Calculated properties

1. rhombohedral Ta2RuAl3 in R-3m, #166: HSE06 density of states within about 0.2 eV of the Fermi energy 0.546 states/eV per atom, Voigt–Reuss–Hill shear modulus 113.2 GPa, E_Hill 285.3 GPa, C11 322.9 GPa, C12 119.4 GPa, C13 131.9 GPa
2. CaZnVO4 in Imma: SOGGA ΔEf -2.2 eV atom⁻¹